Simulation summary

Within AM05, Ba2TiNbO6 [No. 123] (at 2.5 GPa) is found to have a volume of 13.0 Å³/atom.